Simulation summary

polar orthorhombic (Pca21) ZrO2 with Nd on 6.25% of the cation sites and compensating vacancies on 1.56% of the O sites, clamped to the polar phase's (111) plane at +2% biaxial strain, in its own lowest orientation, one quasi-random Zr30Nd2O63 cell | LDA (remark: not checked against measurements) | shortest lattice parameter of the pseudocubic cell 5.080 Å | length of the middle pseudocubic axis 5.101 Å | longest pseudocubic axis 5.269 Å
antipolar orthorhombic (Pbca) Hf0.5Zr0.5O2 doped with 12.5 cat.% Ga, charge-compensated by oxygen vacancies on 3.12% of the O sites, clamped to the polar phase's (001) plane at -2% biaxial strain, in its own lowest orientation, one quasi-random Hf14Zr14Ga4O62 cell | r²SCAN (remark: not checked against measurements) | shortest lattice parameter of the pseudocubic cell 4.926 Å | length of the middle pseudocubic axis 5.166 Å | longest pseudocubic axis 5.207 Å